monoclinic HfO2, H at an interstitial site paired with Ca replacing Hf, net spin moment: 0 μB for charge +1, 1 μB for charge 0, metastable defect configuration for charge 0 by DD-r²SCAN (remark: one charge is never the lowest (negative U); one vibration describes it poorly; such values missed their lab check) → effective phonon energy ħΩ in charge state +1, along the +1/0 configuration coordinate 84 meV, S (q = 0, from the q = +1 geometry) 120, effective phonon energy ħΩ in charge state 0, along the +1/0 configuration coordinate 36 meV